Calculated properties

According to r²SCAN+rVV10, monoclinic HfO2 (-111), hydroxylated to 2.3 terminal and 2.3 bridging OH per nm², with 6.1 HCl adsorbed per nm² (simulation cell with a 1.31 nm² cross-section parallel to the surface) (remark: from a provisional projection) has a mean Cl-Hf ICOHP for added chlorine bonded to 1 Hf of -3.68 eV and a mean chlorine–hafnium bond order (ICOBI) for added chlorine bound to 1 Hf of 0.56.